Calculated properties

* Pca2_1 ZrO2 (111) slab in vacuum (8 cation layers), polar axis c, with 1 × (F⁻ added on the positive face and O replaced by F on the negative face) per 46 Å² cell: r2SCAN+rVV10 (remark: not checked against measurements) expansion (+) or contraction (−) of the 1–2 cation layer spacing relative to bulk (numbering starts at the face the polarization points toward) 0.2 %, expansion (+) or contraction (−) of the 2–3 cation layer spacing relative to bulk (numbering starts at the face the polarization points toward) -0.2 %, expansion (+) or contraction (−) of the 3–4 cation layer spacing relative to bulk (numbering starts at the face the polarization points toward) -0.1 %, expansion (+) or contraction (−) of the 4–5 cation layer spacing relative to bulk (numbering starts at the face the polarization points toward) 0.0 %, expansion (+) or contraction (−) of the 5–6 cation layer spacing relative to bulk (numbering starts at the face the polarization points toward) 0.0 %, expansion (+) or contraction (−) of the 6–7 cation layer spacing relative to bulk (numbering starts at the face the polarization points toward) 0.2 %